Simulation summary

MgLi2PbS4 in I-42m
functional: r²SCAN-L
remark: doubtful
hole mass (harmonic mean over directions): 0.708 m_e